Calculated properties

According to DFT (LDA), the (112̄0) facet of GaAlP₂ (space group P3m1, No. 156) (11.7 Å film) (remark: doubtful: it includes the strain energy of another functional's geometry) has a surface energy of 0.94 J/m2.
At the DFT (LDA) level, a Bi-for-W substitution (BiW) in NbWCN (space group Pmm2, No. 25) (12.5% Bi) shows a density of states within about 0.4 eV of the Fermi level of 0.207 states/eV per atom.
According to PET-OMat-S+D3(BJ) (machine-learned potential), a neutral S vacancy (VS) (site 1 of 4) in W₂MoS₄Se₂ (space group Cm, No. 8) (27-atom cell, from the pure elements) has a formation energy of 3.48 eV.
At the DFT-HSE06 level, a Bi-for-Se substitution (BiSe) (site 1 of 3) in HfZrSSe₃ (space group P3m1, No. 156) (1 in 12) (remark: doubtful: the moment doesn't fit the electron count, so bands are partly filled on this k-mesh) shows a computed gap between filled and empty levels of 0.000 eV, a net spin moment of the cell of 0.500 μB and a largest spin moment on one atom of 0.072 μB.
According to DFT (LDA), a 2D slab of WSSe (space group P3̄m1, No. 164) (1 layer) (remark: doubtful) has an ionization energy of 5.74 eV.
At the PET-MAD-S 1.6 (machine-learned potential) level, Mg₃Sb₂P₄ (space group P4̄3m, No. 215) shows a formation energy of -0.17 eV/atom.
According to DFT-PBEsol, the (010) facet of TaNbAsP (space group Imm2, No. 44) (5.1 Å film) has a density of states within about 0.2 eV of the Fermi level of 0.952 states/eV per atom.
According to DFT-PBE, Mo₂GeSi₃ (space group Amm2, No. 38) (remark: doubtful: it includes the strain energy of another functional's geometry) has a formation energy of -0.38 eV/atom.